Calculated properties

With DFT (PBEsol), we obtain for Mg₆AuGa₂ (P-62m) (wavelength: 300, thickness: 10) a b* color value (+ yellow, − blue) of 0.00, a C* of 2, a solar absorptance α_s (flat surface) of 21 %, a luminous transmittance in daylight (10 nm film) of 17 %, a width of the spectral range with hyperbolic behavior of 0.00 eV and a variation of reflectance R with polarisation at 300 nm of 0 points.

With r2SCAN meta-GGA, we obtain for Lu2Cd3Sn3 (R-3m) (wavelength: 633, thickness: 10) a b* color value (+ yellow, − blue) of 3, a C* of 4, a solar absorptance α_s (flat surface) of 28 %, a luminous transmittance in daylight (10 nm film) of 16 %, a width of the spectral range with hyperbolic behavior of 0.00 eV and a variation of reflectance R with polarisation at 633 nm of 4 points.

With r2SCAN meta-GGA, we obtain for Ag₄₄O₁₅ (P-42m) (wavelength: 555, thickness: 200) a b* color value (+ yellow, − blue) of -10, a C* of 20, a solar absorptance α_s (flat surface) of 59 %, a luminous transmittance in daylight (200 nm film) of 6 %, a width of the spectral range with hyperbolic behavior of 0.36 eV and a variation of reflectance R with polarisation at 555 nm of 3 points.

Calculations on LuOs₂Si₂ (I4/mmm) (wavelength: 633, thickness: 10) with DFT (PBEsol) yield a b* color value (+ yellow, − blue) of 0.00, a C* of 4, a solar absorptance α_s (flat surface) of 46 %, a luminous transmittance in daylight (10 nm film) of 40 %, a width of the spectral range with hyperbolic behavior of 0.00 eV and a variation of reflectance R with polarisation at 633 nm of 17 points.